First-principles data

crystal & space group & system & functional & remark & result & experiment \\
\hline
monoclinic ordered AlP$_{0.4}$As$_{0.4}$Sb$_{0.2}$ & Cm & (010)-oriented surface, 8.0 Å thick layer & SCAN & - & calculated E$_{gap}$ 1.37 eV & - \\
Li2O & Fm-3m & Hf substituting for Li, 1 in 32 & HSE06 & - & calculated widest band gap in the vicinity of the Fermi level 4.410 eV; calculated occupied-unoccupied gap 0.000 eV & undoped Li2O (Fm-3m): band gap 8.0 eV (single crystal) \\
AlCr & - & (110)-oriented film, approximately 11 Å thick, with In on the outermost Al sites & LDA & doubtful & calculated E$_{gap}$ 0.00 eV & - \\
rhombohedral NbZr$_6$C$_7$ & R$\bar{3}$m & neutral Zr vacancy (site 1 of 3), periodic cell with 42 atoms & PBEsol & doubtful: the cell's symmetry or starting geometry may have kept it from a lower structure & D(E) averaged from about 0.4 eV below to about 0.4 eV above E$_F$ 0.303 states/eV per atom & - \\
antifluorite Mg2Ge & Fm-3m & (110) surface, 6.7 Å film & HSE06 & - & calculated E$_g$ (direct) 0.193 eV & bulk Mg2Ge (antifluorite, Fm-3m): smallest direct gap 1.64 eV (E0 transition at k = 0, tentative assignment, electroreflectance) \\
AlZnIr$_2$ & - & (110)-oriented film, approximately 13 Å thick, with Sc on the outermost Ir sites & r2SCAN & doubtful & D(E) averaged from about 0.2 eV below to about 0.2 eV above E$_F$ 0.496 states/eV per atom & - \\
tetragonal AlAu & P4/nmm & (001)-oriented surface, 21.0 Å thick layer & PBEsol & - & D(E) averaged from about 0.2 eV below to about 0.2 eV above E$_F$ 0.259 states/eV per atom & - \\
tetragonal Rh$_2$CaGeP & I4mm & - & HSE06 & - & D(E) averaged from about 0.2 eV below to about 0.2 eV above E$_F$ 0.325 states/eV per atom & - \\
monoclinic ordered PbSe$_{0.25}$Te$_{0.75}$ & C2/m & neutral Pb vacancy (site 2 of 5), 48-atom supercell, referenced to the pure elements & PBEsol & - & E$_f$ 2.07 eV & - \\
trigonal Cd$_3$Mg$_3$Se$_4$Te$_2$ & P3m1 & Bi-for-Te substitution (next to 4 Cd), 1 in every 8 substituted & PBEsol & - & substitution energy 1.67 eV & - \\
τ-AlMn & - & Mg-for-Mn substitution, 1 in every 16 substituted & PET-OMat-S (machine-learned potential) & - & substitution energy 1.29 eV & - \\
NiAgCu4Al2 & R3m & (11-20) surface, 8.3 Å film & HSE06 & - & electron work function 4.72 eV & - \\
tetragonal ordered Si$_{0.5}$Sn$_{0.5}$ & P4$_3$22 & - & PBEsol & - & unit-cell parameter a 5.996 angstrom; lattice parameter c 5.937 angstrom; crystallographic density D$_x$ 4.568 g/cc; mean NN distance 2.512 angstrom; shortest distance between non-H atoms 2.422 angstrom & - \\
monoclinic Ba$_2$GeP$_2$ & P2$_1$/c & In-for-Ge substitution, 1 in every 8 substituted & r2SCAN & - & substitution energy 0.53 eV & - \\
monoclinic Ir$_2$Ca$_3$B & C2/c & (100)-oriented surface, 4.5 Å thick layer & HSE06 & - & electron work function 3.18 eV & - \\
orthorhombic ordered ScSe$_{0.8}$S$_{0.2}$ & Immm & neutral Se vacancy (site 2 of 2), periodic cell with 30 atoms & r2SCAN & - & D(E) averaged from about 0.4 eV below to about 0.4 eV above E$_F$ 0.614 states/eV per atom & - \\
hexagonal Ir & P6$_3$/mmc & (0001)-oriented surface, 4.4 Å thick layer & HSE06 & doubtful: it includes the strain energy of another functional's geometry & surface energy per unit area 2.61 J m⁻² & - \\
B20 NiSi & P2$_1$3 & In-for-Ni substitution, 1 in every 16 substituted & PBEsol & - & substitution energy 4.51 eV & - \\
Sc5TiRu6 & Cmmm & neutral Ru-on-Sc antisite (site 3 of 3), 36-atom cell, from the pure elements & PBEsol & - & E$_f$ 1.31 eV & - \\
SnGe9 & I-4m2 & - & LDA & - & D(E) averaged from about 0.4 eV below to about 0.4 eV above E$_F$ 0.039 states/eV per atom & - \\
Pd2O3 & Cmmm & neutral Pd vacancy (site 2 of 3), 30-atom cell, Pd-rich & SG4 & doubtful: it includes the strain energy of another functional's geometry & E$_f$ 3.10 eV & - \\
LiBaP & P63/mmc & (11-20) surface, 4.5 Å film & vdW-DF3-opt2 & - & electron affinity 2.15 eV & - \\
CdSbO2Cl & P21/m & (010) surface, 8.0 Å film & LDA & - & electron affinity 3.84 eV & - \\
MoPt3 & P4/mmm & - & vdW-DF-C09 & - & D(E) averaged from about 0.4 eV below to about 0.4 eV above E$_F$ 0.824 states/eV per atom & - \\
V2CoNi2Si4 & I4mm & - & HSE06 & - & calculated E$_{gap}$ 0.00 eV & - \\
cubic AlIr$_7$ & Fm$\bar{3}$m & Zn-for-Al substitution, 1 in every 4 substituted & HSE12 & doubtful & D(E) averaged from about 0.4 eV below to about 0.4 eV above E$_F$ 0.451 states/eV per atom & - \\
Sc6Au5Ga & C2/m & neutral N interstitial, 36-atom cell, from the pure elements & r2SCAN & - & E$_f$ -1.55 eV & - \\
hexagonal Nb$_3$CN$_2$ & P$\bar{6}$2m & (10$\bar{1}$0)-oriented surface, 8.9 Å thick layer & PBEsol & - & D(E) averaged from about 0.2 eV below to about 0.2 eV above E$_F$ 0.579 states/eV per atom & - \\
Ti2Se3 & P21/m & (010) surface, 3.5 Å film & r2SCAN+D3(BJ) & - & electron work function 4.93 eV & - \\
cubic Fe$_4$YP$_{12}$ & Im$\bar{3}$ & Se-for-P substitution, with 8.33% selenium & LDA & doubtful: the average over energy may be far from the value at the Fermi level itself, and can even change the other way & D(E) averaged from about 0.4 eV below to about 0.4 eV above E$_F$ 0.148 states/eV per atom & - \\
orthorhombic SnZn$_5$Ca$_6$ & Immm & (100)-oriented surface, 7.7 Å thick layer & r2SCAN & - & surface energy per unit area 0.74 J m⁻² & - \\
rhombohedral Ti$_5$Sc$_3$N$_8$ & R$\bar{3}$m & neutral Ti-on-Sc antisite defect, periodic cell with 32 atoms & r2SCAN & - & mean outward displacement of first-shell atoms from the defect site -0.045 angstrom; largest host-atom relaxation distance 0.046 angstrom & - \\